At the r2SCAN level, orthorhombic ReGd2B6 [Pbam] shows a N(E_F) of 0.23 per eV per atom.

According to r2SCAN, hexagonal Cu6PdMn [P-6m2] has a N(E_F) of 0.36 per eV per atom.

At the r2SCAN level, trigonal Ga2Ni2Si [P-3m1] shows a N(E_F) of 0.24 per eV per atom.

At the r2SCAN level, tetragonal GaFeTa4 [P4/mcc] shows a N(E_F) of 0.63 per eV per atom.

According to r2SCAN, orthorhombic Cu4Dy3Si4 [Immm] has a N(E_F) of 0.20 per eV per atom.

At the r2SCAN level, Pd3Pb2As [Cmc21] shows a N(E_F) of 0.30 per eV per atom.

According to r2SCAN, orthorhombic Mg6YCa5 [Immm] has a N(E_F) of 0.76 per eV per atom.

According to r2SCAN, orthorhombic Cu2Gd [Imma] has a N(E_F) of 0.59 per eV per atom.

At the r2SCAN level, orthorhombic In4Ni2MgCa [Amm2] shows a N(E_F) of 0.39 per eV per atom.

At the r²SCAN+rVV10 level, orthorhombic SrSeBr [Cmce] shows a N(E_F) of 0.17 per eV per atom.

At the r2SCAN level, rhombohedral Al4PdLaGe2 [R-3m] shows a N(E_F) of 0.20 per eV per atom.

According to r2SCAN, PdPt14Zn [Amm2] has a N(E_F) of 1.54 per eV per atom.

According to r2SCAN, tetragonal Al3Au4MgLa2 [P-4m2] has a N(E_F) of 0.65 per eV per atom.

At the r2SCAN level, orthorhombic Ga2Ca3Ge3 [Cmcm] shows a N(E_F) of 0.37 per eV per atom.

At the r2SCAN level, monoclinic Sn2Ga6In [C2/m] shows a N(E_F) of 0.36 per eV per atom.

According to r2SCAN, Y8AsP3Se4 [R-3m] has a N(E_F) of 0.36 per eV per atom.